First-principles data

| Crystal | Symmetry | Case | Functional | Remark | Result |
|---|---|---|---|---|---|
| copper gallium oxide (CuGaO2) | P3m1 | - | PBE+D3 | doubtful: the average over energy may be far from the value at the Fermi level itself, and can even change the other way | electronic density of states near the Fermi level (within about 0.2 eV) 0.407 states/eV per atom |
| TaCuAl10 | R-3 | - | PET-OMat-S (machine-learned potential) | - | elastic constant C44 28.23 GPa; Poisson's ratio (Hill) 0.343; v_L (polycrystal) 5.515 km/s; transverse wave speed c_T in a polycrystalline solid 2.697 km/s; Debye temperature (elastic) 357.0 K |
| ZnSiPBi | R3m | - | PET-MAD-S 1.6 (machine-learned potential) | - | formation energy from the elements 0.22 eV/atom |
| Zr2Fe2AsI | R3m | +3.6% [1-100]/[0001] shear strain | GW (G0W0 from PBE) | - | calculated bandgap 0.23 eV |